Relaxed structures from a DFT study of CH3 adsorbed on Co/Si-terminated CoSi(100) precovered with 4.3 PF3 per nm²

They can include metastable forms and reference structures, such as a clean host or a free molecule. Learned potentials proposed many of the starting structures, and made any amorphous part.

A slab (CCo48F15H3P5Si48), relaxed in rev-vdW-DF2 with the first 48 atoms held:
120
Lattice="12.4992 0 0 -3.1248 9.3744 0 0 0 25" pbc="T T F"
Co 0 2.219 6
Co 6.25 2.219 6
Co 3.125 5.344 6
Co 9.374 5.344 6
Co 0 8.469 6
Co 6.25 8.469 6
Si 0.983 0 6.055
Si 7.232 0 6.055
Si 4.107 3.125 6.055
Si 10.357 3.125 6.055
Si 0.983 6.25 6.055
Si 7.232 6.25 6.055
Si 4.687 0.58 6.874
Si 10.937 0.58 6.874
Co 2.468 1.562 6.929
Co 8.718 1.562 6.929
Si 1.562 3.704 6.874
Si 7.812 3.704 6.874
Co -0.657 4.687 6.929
Co 5.593 4.687 6.929
Si -1.562 6.829 6.874
Si 4.687 6.829 6.874
Co 2.468 7.812 6.929
Co 8.718 7.812 6.929
Co 4.687 2.468 8.21
Co 10.937 2.468 8.21
Co 1.562 5.593 8.21
Co 7.812 5.593 8.21
Co -1.562 8.718 8.21
Co 4.687 8.718 8.21
Si 0.58 1.562 8.264
Si 6.829 1.562 8.264
Si 3.704 4.687 8.264
Si 9.954 4.687 8.264
Si 0.58 7.812 8.264
Si 6.829 7.812 8.264
Co 5.344 0 9.139
Co 11.594 0 9.139
Si 3.125 0.983 9.084
Si 9.374 0.983 9.084
Co 2.219 3.125 9.139
Co 8.469 3.125 9.139
Si 0 4.107 9.084
Si 6.25 4.107 9.084
Co -0.906 6.25 9.139
Co 5.344 6.25 9.139
Si 3.125 7.232 9.084
Si 9.374 7.232 9.084
Co 0.017 2.219 10.42
Co 6.265 2.225 10.414
Co 3.137 5.341 10.423
Co 9.387 5.355 10.422
Co 0.012 8.471 10.419
Co 6.266 8.468 10.417
Si 0.99 0.003 10.489
Si 7.237 0.003 10.487
Si 4.103 3.119 10.494
Si 10.365 3.138 10.485
Si 0.987 6.251 10.493
Si 7.235 6.259 10.493
Si 4.699 0.559 11.303
Si 10.947 0.563 11.293
Co 8.707 1.568 11.329
Si 1.577 3.682 11.314
Si 7.832 3.698 11.287
Co -0.662 4.697 11.348
Co 5.586 4.683 11.342
Si -1.545 6.824 11.299
Si 4.71 6.806 11.296
Co 2.466 7.816 11.335
Co 2.491 1.514 11.374
Co 8.706 7.818 11.352
Co 4.724 2.431 12.582
Co 10.966 2.442 12.579
Co 1.601 5.611 12.604
Co 7.846 5.57 12.6
Co -1.524 8.697 12.592
Co 4.744 8.678 12.591
Si 0.568 1.499 12.796
Si 6.854 1.5 12.856
Si 3.701 4.611 12.872
Si 9.979 4.631 12.869
Si 6.843 7.724 12.914
Si 0.589 7.794 12.891
Si 9.438 0.896 13.406
Co 2.158 3.052 13.438
Si 6.334 3.974 13.406
Si 3.2 7.131 13.41
Si 9.46 7.139 13.43
Co 8.494 3.011 13.546
Si 0.077 4.037 13.455
Co 2.29 9.251 13.545
Si 3.249 0.909 13.603
Co 5.34 6.077 13.573
Co -0.895 6.155 13.559
Co 8.461 9.238 13.573
C 2.659 1.701 15.248
H 2.107 2.716 15.2
P 5.806 0.06 15.557
P 8.792 3.297 15.571
P 5.256 5.925 15.632
P -0.597 6.411 15.588
P 8.4 9.311 15.637
H 1.945 1.062 15.777
H 3.522 1.923 15.885
F 10.266 3.152 16.129
F 4.146 9.14 16.075
F 5.64 1.479 16.243
F 8.464 4.722 16.173
F 0.792 6.009 16.226
F -0.68 7.888 16.157
F 5.47 4.513 16.333
F 10.128 0.115 16.36
F -0.217 1.09 16.417
F 3.905 6.277 16.385
F 8.923 8.103 16.516
F 6.235 6.752 16.55
F 8.085 2.444 16.688
F -1.516 5.744 16.68
F 1.913 8.606 16.656

A slab (CCo48F15H3P5Si48), relaxed in rev-vdW-DF2 with the first 48 atoms held:
120
Lattice="12.4992 0 0 -3.1248 9.3744 0 0 0 25" pbc="T T F"
Co 0 2.219 6
Co 6.25 2.219 6
Co 3.125 5.344 6
Co 9.374 5.344 6
Co 0 8.469 6
Co 6.25 8.469 6
Si 0.983 0 6.055
Si 7.232 0 6.055
Si 4.107 3.125 6.055
Si 10.357 3.125 6.055
Si 0.983 6.25 6.055
Si 7.232 6.25 6.055
Si 4.687 0.58 6.874
Si 10.937 0.58 6.874
Co 2.468 1.562 6.929
Co 8.718 1.562 6.929
Si 1.562 3.704 6.874
Si 7.812 3.704 6.874
Co -0.657 4.687 6.929
Co 5.593 4.687 6.929
Si -1.562 6.829 6.874
Si 4.687 6.829 6.874
Co 2.468 7.812 6.929
Co 8.718 7.812 6.929
Co 4.687 2.468 8.21
Co 10.937 2.468 8.21
Co 1.562 5.593 8.21
Co 7.812 5.593 8.21
Co -1.562 8.718 8.21
Co 4.687 8.718 8.21
Si 0.58 1.562 8.264
Si 6.829 1.562 8.264
Si 3.704 4.687 8.264
Si 9.954 4.687 8.264
Si 0.58 7.812 8.264
Si 6.829 7.812 8.264
Co 5.344 0 9.139
Co 11.594 0 9.139
Si 3.125 0.983 9.084
Si 9.374 0.983 9.084
Co 2.219 3.125 9.139
Co 8.469 3.125 9.139
Si 0 4.107 9.084
Si 6.25 4.107 9.084
Co -0.906 6.25 9.139
Co 5.344 6.25 9.139
Si 3.125 7.232 9.084
Si 9.374 7.232 9.084
Co 0.017 2.219 10.42
Co 6.265 2.225 10.414
Co 3.137 5.341 10.423
Co 9.387 5.355 10.422
Co 0.013 8.471 10.419
Co 6.267 8.468 10.417
Si 0.991 0.003 10.488
Si 7.237 0.002 10.486
Si 4.103 3.119 10.494
Si 10.365 3.138 10.485
Si 0.987 6.251 10.493
Si 7.235 6.259 10.493
Si 4.699 0.559 11.303
Si 10.947 0.563 11.293
Co 8.707 1.567 11.329
Si 1.577 3.682 11.314
Si 7.832 3.698 11.288
Co -0.661 4.697 11.348
Co 5.587 4.683 11.342
Si -1.545 6.824 11.299
Si 4.71 6.806 11.296
Co 2.467 7.816 11.335
Co 2.491 1.514 11.374
Co 8.706 7.818 11.352
Co 4.724 2.431 12.582
Co 10.966 2.443 12.579
Co 1.602 5.611 12.604
Co 7.847 5.57 12.6
Co -1.524 8.697 12.591
Co 4.744 8.678 12.591
Si 0.568 1.499 12.796
Si 6.854 1.5 12.856
Si 3.701 4.611 12.871
Si 9.979 4.63 12.869
Si 6.843 7.724 12.914
Si 0.589 7.794 12.89
Si 9.439 0.896 13.406
Co 2.158 3.052 13.439
Si 6.334 3.974 13.406
Si 3.201 7.132 13.41
Si 9.46 7.139 13.43
Co 8.495 3.011 13.545
Si 0.077 4.037 13.455
Co 2.29 9.252 13.545
Si 3.249 0.908 13.603
Co 5.34 6.077 13.573
Co -0.895 6.155 13.559
Co 8.461 9.237 13.573
C 2.657 1.698 15.249
H 2.118 2.721 15.202
P 5.804 0.058 15.558
P 8.792 3.291 15.572
P 5.252 5.921 15.632
P -0.6 6.41 15.589
P 8.398 9.303 15.638
H 1.936 1.065 15.775
H 3.521 1.911 15.887
F 10.266 3.148 16.129
F 4.144 9.136 16.076
F 5.638 1.476 16.247
F 8.461 4.713 16.179
F 0.788 6.007 16.229
F -0.682 7.888 16.158
F 5.46 4.506 16.329
F 10.125 0.103 16.36
F -0.221 1.079 16.425
F 3.901 6.275 16.384
F 8.921 8.092 16.512
F 6.233 6.742 16.554
F 8.087 2.433 16.686
F -1.522 5.744 16.678
F 1.91 8.602 16.655

A slab (CCo48F15H3P5Si48), relaxed in rev-vdW-DF2 with the first 48 atoms held:
120
Lattice="12.4992 0 0 -3.1248 9.3744 0 0 0 25" pbc="T T F"
Co 0 2.219 6
Co 6.25 2.219 6
Co 3.125 5.344 6
Co 9.374 5.344 6
Co 0 8.469 6
Co 6.25 8.469 6
Si 0.983 0 6.055
Si 7.232 0 6.055
Si 4.107 3.125 6.055
Si 10.357 3.125 6.055
Si 0.983 6.25 6.055
Si 7.232 6.25 6.055
Si 4.687 0.58 6.874
Si 10.937 0.58 6.874
Co 2.468 1.562 6.929
Co 8.718 1.562 6.929
Si 1.562 3.704 6.874
Si 7.812 3.704 6.874
Co -0.657 4.687 6.929
Co 5.593 4.687 6.929
Si -1.562 6.829 6.874
Si 4.687 6.829 6.874
Co 2.468 7.812 6.929
Co 8.718 7.812 6.929
Co 4.687 2.468 8.21
Co 10.937 2.468 8.21
Co 1.562 5.593 8.21
Co 7.812 5.593 8.21
Co -1.562 8.718 8.21
Co 4.687 8.718 8.21
Si 0.58 1.562 8.264
Si 6.829 1.562 8.264
Si 3.704 4.687 8.264
Si 9.954 4.687 8.264
Si 0.58 7.812 8.264
Si 6.829 7.812 8.264
Co 5.344 0 9.139
Co 11.594 0 9.139
Si 3.125 0.983 9.084
Si 9.374 0.983 9.084
Co 2.219 3.125 9.139
Co 8.469 3.125 9.139
Si 0 4.107 9.084
Si 6.25 4.107 9.084
Co -0.906 6.25 9.139
Co 5.344 6.25 9.139
Si 3.125 7.232 9.084
Si 9.374 7.232 9.084
Co 0.014 2.22 10.414
Co 6.266 2.228 10.425
Co 3.139 5.345 10.418
Co 9.391 5.349 10.424
Co 0.013 8.469 10.412
Co 6.262 8.47 10.42
Si 0.985 -0.001 10.476
Si 7.24 0.006 10.493
Si 4.108 3.132 10.483
Si 10.368 3.135 10.502
Si 0.986 6.245 10.489
Si 7.234 6.258 10.492
Si 4.702 0.571 11.294
Si 10.944 0.567 11.299
Co 2.479 1.538 11.321
Co 8.716 1.572 11.343
Si 1.559 3.669 11.328
Si 7.835 3.7 11.293
Co 5.585 4.686 11.347
Si -1.54 6.814 11.292
Si 4.702 6.811 11.302
Co 2.462 7.823 11.33
Co 8.703 7.817 11.341
Co -0.659 4.68 11.383
Co 10.994 2.44 12.608
Co 4.726 2.451 12.592
Co 1.593 5.567 12.582
Co 7.849 5.572 12.601
Co -1.526 8.699 12.577
Co 4.73 8.681 12.605
Si 0.579 1.486 12.807
Si 6.855 1.497 12.863
Si 3.703 4.608 12.88
Si 9.987 4.623 12.891
Si 6.834 7.73 12.91
Si 0.602 7.764 12.856
Si 3.211 0.882 13.441
Si 9.444 0.897 13.425
Si 6.336 3.995 13.416
Si 3.17 7.136 13.417
Si 9.455 7.131 13.403
Co 2.235 2.955 13.472
Co -0.893 6.18 13.547
Co 2.245 9.264 13.548
Co 8.488 3.016 13.562
Si 0.097 4.051 13.615
Co 5.331 6.087 13.575
Co 8.463 9.227 13.575
H 2.018 2.901 15.188
C 0.998 3.468 15.23
P 5.613 0.228 15.573
P 8.785 3.305 15.587
P 5.185 6.002 15.635
P -0.67 6.552 15.563
P 8.464 9.173 15.641
H 0.369 2.759 15.779
H 1.246 4.341 15.843
F 5.451 1.714 16.09
F -0.988 8.012 16.088
F 10.253 3.138 16.161
F 8.489 4.74 16.181
F 0.762 6.42 16.231
F 3.885 9.279 16.237
F 3.746 6.147 16.299
F 10.299 0.271 16.43
F 5.605 4.696 16.429
F 8.661 7.8 16.405
F 0.145 0.633 16.479
F 5.932 7.048 16.549
F 8.047 2.471 16.698
F -1.464 5.766 16.677
F 1.582 8.933 16.675

A slab (CCo48F15H3P5Si48), relaxed in rev-vdW-DF2 with the first 48 atoms held:
120
Lattice="12.4992 0 0 -3.1248 9.3744 0 0 0 25" pbc="T T F"
Co 0 2.219 6
Co 6.25 2.219 6
Co 3.125 5.344 6
Co 9.374 5.344 6
Co 0 8.469 6
Co 6.25 8.469 6
Si 0.983 0 6.055
Si 7.232 0 6.055
Si 4.107 3.125 6.055
Si 10.357 3.125 6.055
Si 0.983 6.25 6.055
Si 7.232 6.25 6.055
Si 4.687 0.58 6.874
Si 10.937 0.58 6.874
Co 2.468 1.562 6.929
Co 8.718 1.562 6.929
Si 1.562 3.704 6.874
Si 7.812 3.704 6.874
Co -0.657 4.687 6.929
Co 5.593 4.687 6.929
Si -1.562 6.829 6.874
Si 4.687 6.829 6.874
Co 2.468 7.812 6.929
Co 8.718 7.812 6.929
Co 4.687 2.468 8.21
Co 10.937 2.468 8.21
Co 1.562 5.593 8.21
Co 7.812 5.593 8.21
Co -1.562 8.718 8.21
Co 4.687 8.718 8.21
Si 0.58 1.562 8.264
Si 6.829 1.562 8.264
Si 3.704 4.687 8.264
Si 9.954 4.687 8.264
Si 0.58 7.812 8.264
Si 6.829 7.812 8.264
Co 5.344 0 9.139
Co 11.594 0 9.139
Si 3.125 0.983 9.084
Si 9.374 0.983 9.084
Co 2.219 3.125 9.139
Co 8.469 3.125 9.139
Si 0 4.107 9.084
Si 6.25 4.107 9.084
Co -0.906 6.25 9.139
Co 5.344 6.25 9.139
Si 3.125 7.232 9.084
Si 9.374 7.232 9.084
Co 0.017 2.219 10.42
Co 6.265 2.225 10.414
Co 3.137 5.341 10.423
Co 9.387 5.355 10.422
Co 0.012 8.471 10.419
Co 6.266 8.468 10.417
Si 0.991 0.003 10.488
Si 7.237 0.003 10.487
Si 4.103 3.119 10.494
Si 10.365 3.138 10.485
Si 0.987 6.251 10.493
Si 7.235 6.259 10.493
Si 4.699 0.559 11.303
Si 10.947 0.563 11.293
Co 8.707 1.568 11.329
Si 1.577 3.682 11.314
Si 7.832 3.698 11.288
Co -0.661 4.697 11.348
Co 5.587 4.683 11.342
Si -1.545 6.824 11.299
Si 4.71 6.806 11.296
Co 2.467 7.816 11.335
Co 2.491 1.514 11.374
Co 8.706 7.817 11.352
Co 4.724 2.431 12.582
Co 10.966 2.443 12.579
Co 1.602 5.611 12.604
Co 7.847 5.57 12.6
Co -1.525 8.697 12.591
Co 4.744 8.678 12.591
Si 0.568 1.499 12.796
Si 6.854 1.5 12.857
Si 3.701 4.611 12.872
Si 9.979 4.631 12.869
Si 6.843 7.724 12.914
Si 0.589 7.795 12.89
Si 9.438 0.897 13.406
Co 2.159 3.053 13.439
Si 6.334 3.974 13.405
Si 3.2 7.132 13.41
Si 9.46 7.139 13.43
Co 8.495 3.011 13.545
Si 0.077 4.037 13.455
Co 2.289 9.252 13.545
Si 3.25 0.909 13.603
Co 5.339 6.077 13.573
Co -0.894 6.155 13.559
Co 8.46 9.236 13.573
C 2.654 1.697 15.249
H 2.109 2.716 15.202
P 5.801 0.058 15.559
P 8.79 3.291 15.572
P 5.248 5.916 15.632
P -0.601 6.407 15.59
P 8.394 9.299 15.638
H 1.933 1.06 15.771
H 3.516 1.911 15.89
F 10.263 3.144 16.13
F 4.139 9.133 16.079
F 5.635 1.475 16.247
F 8.459 4.713 16.179
F 0.787 6.005 16.23
F -0.686 7.884 16.161
F 5.463 4.502 16.328
F 10.12 0.104 16.358
F -0.22 1.068 16.43
F 3.892 6.261 16.379
F 8.908 8.082 16.51
F 6.22 6.742 16.559
F 8.083 2.433 16.684
F -1.522 5.738 16.678
F 1.903 8.603 16.653

A slab (CCo48F15H3P5Si48), relaxed in rev-vdW-DF2 with the first 48 atoms held:
120
Lattice="12.4992 0 0 -3.1248 9.3744 0 0 0 25" pbc="T T F"
Co 0 2.219 6
Co 6.25 2.219 6
Co 3.125 5.344 6
Co 9.374 5.344 6
Co 0 8.469 6
Co 6.25 8.469 6
Si 0.983 0 6.055
Si 7.232 0 6.055
Si 4.107 3.125 6.055
Si 10.357 3.125 6.055
Si 0.983 6.25 6.055
Si 7.232 6.25 6.055
Si 4.687 0.58 6.874
Si 10.937 0.58 6.874
Co 2.468 1.562 6.929
Co 8.718 1.562 6.929
Si 1.562 3.704 6.874
Si 7.812 3.704 6.874
Co -0.657 4.687 6.929
Co 5.593 4.687 6.929
Si -1.562 6.829 6.874
Si 4.687 6.829 6.874
Co 2.468 7.812 6.929
Co 8.718 7.812 6.929
Co 4.687 2.468 8.21
Co 10.937 2.468 8.21
Co 1.562 5.593 8.21
Co 7.812 5.593 8.21
Co -1.562 8.718 8.21
Co 4.687 8.718 8.21
Si 0.58 1.562 8.264
Si 6.829 1.562 8.264
Si 3.704 4.687 8.264
Si 9.954 4.687 8.264
Si 0.58 7.812 8.264
Si 6.829 7.812 8.264
Co 5.344 0 9.139
Co 11.594 0 9.139
Si 3.125 0.983 9.084
Si 9.374 0.983 9.084
Co 2.219 3.125 9.139
Co 8.469 3.125 9.139
Si 0 4.107 9.084
Si 6.25 4.107 9.084
Co -0.906 6.25 9.139
Co 5.344 6.25 9.139
Si 3.125 7.232 9.084
Si 9.374 7.232 9.084
Co 0.015 2.218 10.42
Co 6.258 2.221 10.417
Co 3.143 5.347 10.418
Co 9.387 5.349 10.423
Co 0.015 8.472 10.424
Co 6.265 8.468 10.423
Si 0.986 0.008 10.491
Si 7.237 0.003 10.486
Si 4.109 3.13 10.489
Si 10.362 3.129 10.492
Si 0.993 6.253 10.495
Si 7.231 6.25 10.49
Si 4.706 0.566 11.295
Si 10.956 0.56 11.299
Co 2.459 1.564 11.348
Co 8.711 1.572 11.333
Si 1.578 3.687 11.3
Si 7.816 3.692 11.302
Co -0.662 4.69 11.339
Co 5.597 4.676 11.331
Si -1.541 6.819 11.29
Si 4.704 6.804 11.312
Co 8.713 7.808 11.344
Co 2.466 7.81 11.359
Co 4.722 2.444 12.594
Co 10.983 2.429 12.601
Co 1.617 5.557 12.6
Co 7.848 5.567 12.596
Co -1.526 8.692 12.599
Co 4.724 8.709 12.586
Si 0.588 1.477 12.907
Si 6.845 1.519 12.863
Si 3.733 4.621 12.884
Si 9.977 4.619 12.862
Si 0.607 7.745 12.868
Si 6.826 7.731 12.859
Si 3.206 0.877 13.422
Si 9.431 0.886 13.416
Si 0.069 4.015 13.422
Si 9.459 7.112 13.414
Si 6.317 4.031 13.47
Si 3.23 7.145 13.466
Co 2.222 2.985 13.565
Co 8.495 3.011 13.554
Co -0.882 6.136 13.555
Co 5.353 6.12 13.553
Co 8.457 9.208 13.571
Co 2.243 9.267 13.559
C 5.591 6.486 15.507
P 5.635 0.23 15.582
P 2.284 3.085 15.633
P 8.822 3.285 15.578
P -0.587 6.462 15.575
P 8.428 9.176 15.639
H 5.433 7.548 15.725
H 6.607 6.191 15.797
F 5.49 1.721 16.096
F 10.29 3.081 16.13
H 4.861 5.883 16.062
F -0.885 7.91 16.136
F 8.555 4.719 16.19
F 0.874 6.301 16.158
F 3.91 9.287 16.241
F 3.245 4.121 16.342
F 10.217 0.182 16.404
F 0.965 3.453 16.427
F 8.712 7.832 16.428
F 0.031 0.729 16.46
F 2.68 1.819 16.492
F 8.076 2.457 16.689
F -1.343 5.657 16.695
F 1.614 8.93 16.686
